transition-state theory on HSE06-D3(BJ)//r2SCAN+rVV10 run on model SiOCH: methylated a-SiO₂, 2.8 Si-CH₃ nm⁻², 1.4 OH nm⁻², reaction O-H* + BuCCH → O-(BuCCH·H)* (BuCCH = 1-hexyne), 1.45 nm² supercell, gas pressure 10 Pa (remark: r2SCAN+rVV10 missed its lab check on sticking probabilities; one patch of a glass that a learned potential made; the slab may have a lower form) finished: Arrhenius activation energy of the reaction from the adsorbed state (250 °C) = 2.07 eV, log10 of the rate constant of the reaction from the adsorbed state in s⁻¹ (250 °C) = -7.9, log10 of the reverse rate constant in s⁻¹ (250 °C) = -15.9, log10 of the reaction probability per collision (250 °C) = -17.8
a collision-limit estimate on CCSD(T)//PBE0-D3(BJ) run on gas-phase reaction ReO3(NEtMe) → ReO3 + NEtMe (remark: not checked against measurements) finished: log10 of an upper bound on the high-pressure rate constant in s⁻¹ (200 °C) = -19.6, log10 of an upper bound on the high-pressure rate constant in s⁻¹ (300 °C) = -12.8, log10 of an upper bound on the high-pressure rate constant in s⁻¹ (400 °C) = -8.0
scalar-relativistic ωB97M-V run on isolated neutral Si–Ni diatomic system, lowest state identified, spin-unrestricted SCF (remark: unlike r2SCAN's) finished: net number of unpaired spins (0.6 Å apart) = 0.00, net number of unpaired spins (1.3 Å apart) = 0.00
r2SCAN run on InGaZnO4 in P2/m, Sb on Ga's site, Ga and Zn ordered in rows, charge +2 finished: Bader charge of O (mean over 4 atoms 1.9 Å from the defect's centre) = -1.27 e, Bader charge of O (one atom 2.1 Å from the defect's centre) = -1.29 e, Bader charge of Ga (one atom 3.2 Å from the defect's centre) = 1.91 e, Bader charge of Zn (mean over 2 atoms 3.3 Å from the defect's centre) = 1.32 e, Bader charge of Ga (mean over 2 atoms 3.4 Å from the defect's centre) = 1.93 e, Bader charge of Zn (mean over 4 atoms 3.4 Å from the defect's centre) = 1.33 e
PBEsol ΔSCF on r2SCAN+rVV10 geometries run on bare C54-phase TiSi₂(001), surface Ti atom (bonded to 10 Si; 2.1 Å below the surface's top heavy atom; one of 4 alike) (remark: its lab check passed, but had no case like this; the thin slab distorts; the surface is metastable, as it has a lower form) finished: core-level Ti 2p3/2 binding-energy shift (relative to the substrate's own line) = 0.31 eV
r2SCAN with half a core hole run on In-Ga-O in the amorphous phase (In:Ga at. ratio 1:1), O atom (neighbours Ga at 1.89 Å (which has 5 O), In at 2.13 Å (5 O), In at 2.14 Å (6 O)), quenched sample no. 4, free of defects, convolved with a 1 eV broadening function, energies calibrated on the observed peak of ZnO (remark: not checked against measurements; a learned potential made the glass) finished: peak cross-section of the O K-edge absorption (1st of 3 peaks) = 1.00 Mb, peak cross-section of the O K-edge absorption (2nd of 3 peaks) = 0.87 Mb, peak cross-section of the O K-edge absorption (3rd of 3 peaks) = 0.75 Mb
transition-state theory on r2SCAN+rVV10 run on amorphous WO3 with 4.1 OH per nm² (a model of tungsten's native oxide), bis(cyclopentadienyl)ruthenium adsorbed, 1.46 nm² cell (remark: not checked against measurements; one patch of a glass that a learned potential made) finished: Arrhenius activation energy of molecular desorption (250 °C) = 0.87 eV, log10 of the prefactor of molecular desorption in s⁻¹ (250 °C) = 16.9, log10 of the rate constant of molecular desorption in s⁻¹ (150 °C) = 6.4, log10 of the rate constant of molecular desorption in s⁻¹ (250 °C) = 8.5, log10 of the rate constant of molecular desorption in s⁻¹ (350 °C) = 9.8, log10 of the rate constant of molecular desorption in s⁻¹ (450 °C) = 10.7
rev-vdW-DF2//r2SCAN+rVV10 run on W (110), bare, reaction [C2H5S]* + HfCl4 → Cl* + [C2H5S]HfCl3 at a full inhibitor layer of ethanethiol (bound by EtSH → C2H5S* + ½ H2; 6.1 per nm²), surface cell area 1.48 nm² (remark: not checked against measurements; from a constrained structure, not a true saddle; the top may be a constrained point on the way into the layer) finished: transition-state energy (relative to the separated reactants) = 1.85 eV
rev-vdW-DF2 run on cyclo[CH₂CH₂CH₂CHCHCH]* on Co(0001) finished: net Bader charge on the adsorbate = -0.34 e, work function change on adsorption (one adsorbate per 0.85 nm²) = -1.09 eV, highest harmonic wavenumber of the adsorbate = 2973 cm-1
LAK on r2SCAN geometries run on a-In–Ga–Zn–O with cation ratio In:Ga:Zn = 2:1:1, Zn atom (bonded to 5 O; to 4 O without the defect; 3.22 Å from the defect) at an O vacancy (charge 0; the missing O was bonded to 3 In and 1 Ga; nearest metals In at 1.5 Å, In at 1.9 Å, Ga at 2.4 Å, In at 2.8 Å and Zn at 3.2 Å) (remark: such values missed their lab check; a learned potential made the glass; includes a lasting rearrangement of the glass) finished: quadrupole coupling C_Q of ⁶⁷Zn = 18.7 MHz
r2SCAN with a full core hole run on amorphous In₂O₃ (a-In₂O₃), mean spectrum of 8 random O atoms, quenched sample no. 2, free of defects, convolved with a 1 eV broadening function, energies calibrated on the observed peak of ZnO (remark: not checked against measurements; a learned potential made the glass) finished: peak cross-section of the O K-edge absorption (1st of 2 peaks) = 0.92 Mb, peak cross-section of the O K-edge absorption (2nd of 2 peaks) = 0.78 Mb
DD-PBE0 run on oxygen vacancy in 1:1:4 amorphous In-Ga-Zn oxide (In:Ga:Zn cation ratio), Δμ = 0 relative to ½O₂, E_F = CBM, sample 5 with 156 atoms (remark: a learned potential made the glass; not checked against measurements) finished: formation energy at the most stable site (charge 0) = 2.55 eV
r2SCAN+rVV10 run on fluorinated monoclinic ZrO2(-111), with 18.0 F per nm², reaction Zr* + 4 F* + Si(CH3)3(OCH3)(g) → Zr vacancy + ZrF3(OCH3)(g) + SiF(CH3)3(g) at a top Zr atom (originally bonded to already come out onto the surface, 6.4 Å from its site, and has 6 F), in a rebuilt form of the surface, 1.33 nm² cell (remark: this method missed its lab check on which materials etch; the surface has many rebuilt forms, and lower ones may exist; the surface is metastable, as it has a lower form) finished: overall reaction energy per atom removed = 2.36 eV
rev-vdW-DF2 run on CH₂CCH on Al/Ir-terminated IrAl(110) (remark: this method missed its lab check) finished: formation energy (against CH4(g) and H2(g)) = 2.81 eV
r2SCAN on HSE06 geometries run on diamond cubic Si in Fd-3m, interstitial C, charge +1, spin 1/2, about C2v symmetry, nucleus: Si with 1 C at 1.85 Å and 3 Si at 2.34 to 2.45 Å, 1.85 Å from the atom with the most spin, mean of 2 alike finished: net spin on the atom (in its Voronoi cell) = 0.008 electrons
rev-vdW-DF2 run on PF2 adsorbed on Si-terminated tetragonal MoSi2(112) finished: shortest bond from adsorbate P to surface Si = 2.35 Å, F-P bond length within the adsorbate = 1.62 Å
transition-state theory on r2SCAN+rVV10 run on hydrogenated amorphous SiCN with 21 atomic percent hydrogen (simulated as Si₄₆N₃₂C₂₆H₂₈), one Ar atom, at the limiting constriction of one cell, ringed by 11 Si, 5 C and 6 N atoms, centre 1.69 Å from the nearest atom of the unperturbed matrix, nearest contact Ar–H at 2.24 Å (remark: not checked against measurements; the glass is a bond-switching model; uncertain by an order of magnitude or more; a real film may be far more permeable) finished: log10 of the permeability in mol/(m s Pa) (that cell's, dilute gas, 25 °C) = -28.0, log10 of the permeability in mol/(m s Pa) (that cell's, dilute gas, 200 °C) = -22.7, log10 of the permeability in mol/(m s Pa) (that cell's, dilute gas, 400 °C) = -20.0
r2SCAN+rVV10 run on in-layer S interstitial defect in free-standing ML 2H-WS₂ (remark: the same atoms are lower as another defect; such values missed their lab check) finished: transition level above valence band (+2/+1) = -0.47 eV, transition level below conduction band (+2/+1) = 2.44 eV, transition level relative to the vacuum level (+2/+1) = -6.42 eV, transition level above valence band (+1/0) = 0.36 eV, transition level below conduction band (+1/0) = 1.61 eV, transition level relative to the vacuum level (+1/0) = -5.59 eV
r2SCAN+rVV10 run on β-Si₃N₄(0001) (surface groups per nm²: 6.0 Si-H, 6.0 NH), reaction Si-H* + SiMe3(NMe2) → Si-SiMe3* + HNMe2 (SiMe3(NMe2) = (dimethylamino)trimethylsilane), surface cell area 1.50 nm² (remark: this method missed its lab check on barriers) finished: activation barrier (from the adsorbed state) = 2.38 eV, transition-state energy (relative to the separated reactants) = 1.81 eV
PBEsol on HSE06 geometries run on amorphous InGaZnO₄ capped with amorphous HfO₂, interstitial H (charge +1; 5.8 Å into the amorphous InGaZnO4 from the interface; nearest its centre are H at 0.0 Å, O at 1.0 Å and O at 1.8 Å) in a stack (remark: atoms' shifts narrowly missed their lab check; one small model of the interface; includes a wider rearrangement of the stack) finished: initial-state O 1s binding-energy shift caused by the defect (one atom 2.8 Å from the defect's centre) = 0.07 eV, initial-state O 1s binding-energy shift caused by the defect (one atom 2.9 Å from the defect's centre) = 0.11 eV, initial-state O 1s binding-energy shift caused by the defect (one atom 3.0 Å from the defect's centre) = 0.01 eV, initial-state O 1s binding-energy shift caused by the defect (one atom 3.1 Å from the defect's centre) = 0.10 eV, initial-state Ga 2p binding-energy shift caused by the defect (one atom 3.2 Å from the defect's centre) = 0.10 eV, initial-state O 1s binding-energy shift caused by the defect (one atom 3.3 Å from the defect's centre) = 0.07 eV
ωB97M-V//ωB97X-D3(BJ) run on reaction MoOCl₃(g) + SiH₄(g) → MoO(SiH₃)Cl₂(g) + HCl(g) (remark: not checked against measurements) finished: reaction enthalpy at 298 K = 55.1 kJ/mol, Gibbs energy of reaction at 100 °C and 1 bar = 54.3 kJ/mol, Gibbs energy of reaction at 200 °C and 1 bar = 53.8 kJ/mol, Gibbs energy of reaction at 300 °C and 1 bar = 53.1 kJ/mol, Gibbs energy of reaction at 400 °C and 1 bar = 52.3 kJ/mol
scalar-relativistic r2SCAN run on an isolated pair of neutral Be and Ge atoms, lowest electronic state found, relative to the separate atoms (remark: not checked against measurements) finished: interaction energy (1.4 Å apart) = 5.140 eV, interaction energy (1.5 Å apart) = 2.716 eV, interaction energy (1.6 Å apart) = 0.972 eV, interaction energy (1.8 Å apart) = -0.950 eV, interaction energy (2 Å apart) = -1.645 eV
HSE06 (partly with r2SCAN force constants) + T-matrix and Boltzmann transport run on monoclinic HfO2 in P21/c, S on O's site, threefold O site, neutral, S relaxed off the site, 1e20 defects/cm³, averaged over directions (remark: the same calculation in r2SCAN missed its lab check; the host's anharmonic force constants fit less well than usual) finished: lattice thermal conductivity at 300 K (free paths limited by boundaries to 20 nm) = 4.70 W/(m K), lattice thermal conductivity at 300 K (free paths limited by boundaries to 100 nm) = 7.06 W/(m K), lattice thermal conductivity at 300 K (free paths limited by boundaries to 1000 nm) = 9.77 W/(m K)
HSE06 on r2SCAN geometries run on a-In–Ga–Zn–O with cation ratio In:Ga:Zn = 2:2:1, O atom (bonded to 1 In and 2 Ga at 1.83 to 2.06 Å), melt-quench model no. 2, without defects (remark: such values missed their lab check; a learned potential made the glass) finished: quadrupole coupling C_Q of ¹⁷O = 5.11 MHz
r2SCAN+rVV10 run on Cl adsorbed on clean NiAl(110), coverage 4.3 nm⁻², removal of one surface atom as NiCl2(g), 0.92 nm² supercell (remark: not checked against measurements; an upper bound) finished: removal energy (at the easiest site found, with any ligands taken from the surface) = 4.13 eV
r2SCAN run on Cu in Fm-3m, Si-Cl pair (Si on Cu's site and Cl on Cu's site), 108-site supercell, 4.53 Å apart, on lattice sites 4.37 Å apart, sharing 2 host neighbours (remark: this method missed its lab check on indium's pairs in Cu and Ag) finished: binding energy (positive if they attract) = -0.047 eV
rev-vdW-DF2//PBE0-D3(BJ) run on the gas-phase reaction CH3CH(CH3)CHC(CH3)CH3 → CH3C(CH3)CC(CH3)CH3 + H2 (remark: not checked against measurements) finished: reaction enthalpy at 298 K = 136.9 kJ/mol
harmonic transition-state theory on optB88-vdW//rev-vdW-DF2 run on reaction Ru(Cp)* → Ru(cyclo[CCHCHCHCH])* + H* on Ru(0001) precovered with 3.9 CN per nm², supercell area of 1.02 nm² (remark: the same calculation in rev-vdW-DF2 missed its lab check on clean surfaces' barriers) finished: log10 of the forward rate constant in s⁻¹ (200 °C) = 2.8, log10 of the forward rate constant in s⁻¹ (300 °C) = 4.6, log10 of the forward rate constant in s⁻¹ (400 °C) = 5.8, log10 of the backward rate constant in s⁻¹ (300 °C, per site at unit coverages) = 6.6
rev-vdW-DF2//r2SCAN+rVV10 run on clean SrO-terminated (001) surface of tetragonal SrTiO₃, etch step *OH + *OH → *O + H2O(g) (H2O forming from OH and a neighbouring OH; once the site has reacted with 2 HCl), 1.21 nm² supercell (remark: not checked against measurements; the initial surface may have a lower form; the product is barely a minimum) finished: reaction energy (to the adsorbed products, before desorption) = 0.37 eV
harmonic transition-state theory on rev-vdW-DF2 run on dissociation of adsorbed SiH₂F into SiH₂* and F* on Si-terminated Mo₃Si(110) (remark: this method missed its lab check on barriers) finished: log10 of the forward rate constant in s⁻¹ (200 °C) = 8.8, log10 of the forward rate constant in s⁻¹ (300 °C) = 9.4, log10 of the forward rate constant in s⁻¹ (400 °C) = 9.9, log10 of the backward rate constant in s⁻¹ (300 °C, per site at unit coverages) = 9.4
r2SCAN run on hydrogen interstitial (H_i) in amorphous Ga-Zn oxide with Ga:Zn = 2:1, Δμ = 0 relative to ½H₂, E_F = CBM, sample 2 with 168 atoms (remark: a learned potential made the glass; the activation energy is too high, to judge by measurements) finished: lowest formation energy plus long-range migration barrier (charge +1) = 0.43 eV
HSE06 on r2SCAN geometries run on a-In–Ga–Zn–O with cation ratio In:Ga:Zn = 3:1:1, Zn atom (bonded to 4 O; 3.48 Å from the defect) at an O vacancy holding one H (charge +1; as H on metal; the missing O was bonded to 1 In and 3 Zn; nearest metals In at 2.0 Å, Zn at 2.1 Å, Zn at 2.2 Å, Zn at 2.7 Å and Zn at 3.2 Å) (remark: such values missed their lab check; a learned potential made the glass) finished: quadrupole coupling C_Q of ⁶⁷Zn = 42.3 MHz